Calculated properties

Sr2Rh3Ir2B4 [Fmmm]
functional: r²SCAN
density: 9.55 g cm⁻³
energy above the convex hull of competing phases: 37 meV per atom
cohesive energy (E_coh): 5.98 eV per atom
electronic density of states at the Fermi level N(EF): 0.40 per eV per atom